First-principles data

HISS gives ScPbIO6 (P312) (remark: without LO-TO splitting) a maximum zone-center phonon frequency (no LO-TO splitting) of 762 cm⁻¹.